Computed values

Cd3HgS4 [Pmn21], (110) surface, 10.8 Å film by HLE17 -> electron affinity 5.2 eV
ilmenite-type ZnSiO3 [R-3], (11-20) surface, 9.5 Å film by TM -> electron affinity 4.1 eV
Y$_{2}$NiZnO$_{6}$ (11$\bar{2}$0) [R$\bar{3}$], 10.9 Å film by DFT-PBEsol -> electron affinity 5.7 eV
MgAs$_{2}$, (001) slab, about 8 Å thick, with Bi for the outermost As by HISS -> electron affinity 3.1 eV
RbLi2F3 [I4/mmm], (100) surface, 7.7 Å film by r²SCAN+D3(BJ)-ATM -> electron affinity 0.5 eV
PbSe (10$\bar{1}$0) [P6$_{3}$/mmc], 7.3 Å film by DFT (r2SCAN) -> electron affinity 4.1 eV [expt.: PbSe (Fm-3m): electron affinity 4.2 eV]
ZrTi$_{2}$Se$_{6}$ [C2/m], two-dimensional crystal, 2 layers by r²SCAN+D3(BJ) -> electron affinity 5.5 eV
In$_{4}$AlP$_{4}$Sb (1 0 0) [I$\bar{4}$m2], 8.4 Å film by hybrid DFT (HSE06) -> electron affinity 3.8 eV